Simulation summary

gallium selenide (GaSe), substitutional Zn on the Ga site in a sheet, 1/18 substitution
functional: GGA-PBE
remark: doubtful: the moment doesn't fit the electron count, so bands are partly filled on this k-mesh
net magnetic moment of the simulation cell (spin only): 0.500 μB
largest atomic spin magnetic moment: 0.048 μB